DFT results

Crystal	Space group	Case	Functional	Remark	Result
hexagonal lanthanum oxide	-	-	MS-PBEl	doubtful	conduction-band effective mass 1.38 m_e
Y6Zn3SiGe2	C2/m, monoclinic	-	GGA-PBEsol	-	volume 21.4 Å3/atom
strontium oxychloride	P63mc, hexagonal	He(i)^{0}, supercell of 44 atoms	HSE06 hybrid DFT	-	calculated largest Eg near the Fermi energy 6.171 eV; calculated HOMO-LUMO energy gap ΔEHL 6.171 eV
TaNb2Mo3	Cmmm	(010) surface, 4.6 Å film	HSE06 hybrid DFT	doubtful: it includes the strain energy of another functional's geometry	surface formation energy 2.80 J/m2
Hf3Zr2C3N2	Cm, monoclinic	B(C) (site 3 of 3), 1-in-9 replacement	SOGGA	-	average DOS within approximately ±0.4 eV of the Fermi level 0.216 states/eV per atom
Mg2ZnSSe2	Cmc21, orthorhombic	(100) surface plane, thickness t = 12.3 Å	r2SCAN meta-GGA	-	surface formation energy 0.54 J/m2
CuGa3As2Se2	P-4m2, tetragonal	Ge(As), 1-in-8 replacement	r2SCAN meta-GGA	-	ΔE_sub 1.02 eV
TiTaCN	R3m, rhombohedral	V(C)^{0}, supercell of 28 atoms	r2SCAN meta-GGA	-	avg. 1NN radial relaxation around the defect (+ outward, − inward) 0.100 Å; greatest distance moved by any host atom 0.148 Å
monoclinic tungsten trioxide	P21/c, monoclinic	Al(W) (site 2 of 2), 1-in-8 replacement	GGA-PBEsol	-	lattice parameter along the a axis 7.510 Å; lattice constant b 7.518 Å; cell length c 10.71 Å; average distance from the dopant site to its 6 nearest neighbors 1.880 Å; volumetric strain based on volume per atom -1.529 %
MgCdZn2O4	I-4, tetragonal	V(Mg)^{0}, 32-atom simulation cell, with respect to the elemental phases	r2SCAN meta-GGA	-	defect formation energy 8.42 eV
Ta3W2Mo	Cmmm, orthorhombic	(010) surface plane, thickness t = 6.8 Å	r²SCAN+SOC	-	calculated E_gap 0.00 eV
W2Ru4IrPt	Amm2	-	r²SCAN+SOC	-	ΔHf -0.24 eV atom⁻¹
Hf3Sb	I-4, tetragonal	(100) surface plane, thickness t = 11.1 Å	HSE06 hybrid DFT	-	average DOS within approximately ±0.2 eV of the Fermi level 0.415 states/eV per atom
V3RuRh4	Amm2, orthorhombic	v(Ru)^{0}, 32-atom simulation cell, with respect to the elemental phases	GGA-PBEsol	-	defect formation energy 2.40 eV
LaFI2	P63/mmc, hexagonal	-	rev-vdW-DF2	-	calculated smallest valence-to-conduction band gap at the same k-point 2.534 eV
Ta4NbC4	I4/m, tetragonal	(001) surface plane, thickness t = 6.7 Å	r2SCAN meta-GGA	-	calculated E_gap 0.00 eV
Sc6NbO12	R-3, rhombohedral	Nb(Sc)^{0}, 38-atom simulation cell, with respect to the elemental phases	TM	doubtful: it includes the strain energy of another functional's geometry	defect formation energy -2.78 eV
LaPd3Ge	Imma, orthorhombic	-	HSE06 hybrid DFT	-	average DOS within approximately ±0.4 eV of the Fermi level 0.387 states/eV per atom
La2YSb2	P4/mbm, tetragonal	Sn(Sb), 1-in-16 replacement	r2SCAN meta-GGA	-	average DOS within approximately ±0.4 eV of the Fermi level 0.810 states/eV per atom
Rb2VSe5	C2, monoclinic	(001) surface plane, thickness t = 9.8 Å	r2SCAN meta-GGA	not the ground state	maximum local spin moment 0.000 Bohr magnetons
TaV3Te8	R-3m, rhombohedral	two-dimensional (2D) nanosheet, 2 ML	r²SCAN+D3(BJ)	-	workfunction 4.95 eV
ScV4Al8	I4/mmm, tetragonal	Zn(Al) (10-fold site), 1-in-16 replacement	r²SCAN+SOC	-	average DOS within approximately ±0.4 eV of the Fermi level 0.644 states/eV per atom
Na5H4F	R-3m, rhombohedral	V(H)^{0} (site 2 of 2), supercell of 40 atoms	HSE06 hybrid DFT	-	calculated largest Eg near the Fermi energy 2.696 eV; calculated HOMO-LUMO energy gap ΔEHL 1.269 eV; total spin magnetic moment of the cell 1 Bohr magnetons; maximum local spin moment 0.017 Bohr magnetons
ZrTi3Pt4Pd8	I4/mmm, tetragonal	-	GGA-PBEsol	-	shear sound speed (polycrystalline) 2.881 km s⁻¹; θD from the mean sound velocity 389.3 K
Cs2PtSSe	Imm2	-	GGA-PBEsol	-	bulk modulus 33 GPa
YIr4Ge6	I-42m	neutral Y interstitial, 33-atom cell	r2SCAN meta-GGA	-	average DOS within approximately ±0.4 eV of the Fermi level 0.319 states/eV per atom
Mg14InBi	P4/mmm	neutral Mg vacancy (site 1 of 5), 32-atom cell	SOGGA	-	average DOS within approximately ±0.4 eV of the Fermi level 0.396 states/eV per atom
Sb4SSeTe4	Cm	-	LAK	doubtful: it includes the strain energy of another functional's geometry	ΔHf -0.05 eV atom⁻¹
RuTlOCl4	C2/m, monoclinic	two-dimensional (2D) nanosheet, 1 monolayer	rVV10	-	ΔHf -0.87 eV atom⁻¹
InGaNSb	Pmn21, orthorhombic	(100) surface plane, thickness t = 7.6 Å	GAM	-	E_vac − E_VBM 4.79 eV
Cs2Pt3Te4	Fmmm, orthorhombic	-	r2SCAN meta-GGA	-	direction-averaged hole mass mh (harmonic mean) 0.882 m_e
cubic zinc sulfide	-	Cr(Zn), 1-in-16 replacement	r2SCAN meta-GGA	-	ΔE_sub 1.24 eV